Calculated properties

compound  system  method  remark  b(⁹¹Zr) (axial hf coupling, A∥ = a + 2b) [MHz]
m-ZrO2  platinum-for-zirconium substitution, charge -3, spin 1/2, about C1 symmetry, nucleus: Zr with 7 O at 2.08 to 2.31 Å and 1 Pt at 2.79 Å, 2.79 Å from the atom with the most spin  PBEsol on HSE06 geometries  hardly checked against measurements for such a metal; this charge is never the stable one; the isotropic part lacks core polarization  -0.56